{"compound": "YTe3 (yttrium tritelluride)", "space_group": "Cmcm, #63", "method": "r2SCAN+D4", "G [GPa]": 23, "Young's modulus E [GPa]": 59}
{"compound": "V16OSe15", "space_group": "Fmm2, #42", "method": "DFT-r2SCAN", "G [GPa]": 52, "Young's modulus E [GPa]": 131}
{"compound": "half-Heusler BiNiY", "method": "r2SCAN+rVV10", "G [GPa]": 57, "Young's modulus E [GPa]": 141}
{"compound": "NpTaO4", "space_group": "P2/c", "method": "DFT-r2SCAN", "G [GPa]": 67, "Young's modulus E [GPa]": 175}
{"compound": "MgCa2Sr", "space_group": "P4mm, #99", "method": "DFT-r2SCAN", "G [GPa]": 10, "Young's modulus E [GPa]": 26}
{"compound": "CsCl-type AuMg", "method": "DFT-r2SCAN", "G [GPa]": 33, "Young's modulus E [GPa]": 89}
{"compound": "Al3TcY2", "space_group": "P63/mmc, #194", "method": "DFT-r2SCAN", "G [GPa]": 62, "Young's modulus E [GPa]": 155}
{"compound": "NiZnGeO4", "space_group": "P4122, #91", "method": "r2SCAN+U", "G [GPa]": 84, "Young's modulus E [GPa]": 221}
{"compound": "Cr3AlMg2S8", "space_group": "R-3m, #166", "method": "DFT-r2SCAN", "G [GPa]": 37, "Young's modulus E [GPa]": 98}
{"compound": "ordered BeSe0.5S0.5", "space_group": "P-4m2, #115", "method": "r2SCAN+rVV10", "G [GPa]": 63, "Young's modulus E [GPa]": 154}
{"compound": "Al2Nb3", "space_group": "P4/mbm, #127", "method": "DFT-r2SCAN", "G [GPa]": 104, "Young's modulus E [GPa]": 258}
{"compound": "Ti2Zr2C3", "space_group": "C2/m, #12", "method": "DFT-r2SCAN", "G [GPa]": 140, "Young's modulus E [GPa]": 336}
{"compound": "Hf3K2Se6", "space_group": "P-31m, #162", "method": "DFT-r2SCAN", "G [GPa]": 24, "Young's modulus E [GPa]": 61}
{"compound": "cubic Laves phase Cu2Mg", "method": "DFT-r2SCAN", "G [GPa]": 33, "Young's modulus E [GPa]": 89, "experimental value": "shear modulus 36 GPa (Voigt average from measured stiffnesses)"}
{"compound": "Ti3Ca4O10", "space_group": "Pbca, #61", "method": "r2SCAN+U", "G [GPa]": 90, "Young's modulus E [GPa]": 228}
{"compound": "Hg2OS", "space_group": "I-42d, #122", "method": "DFT-r2SCAN", "G [GPa]": 8, "Young's modulus E [GPa]": 22}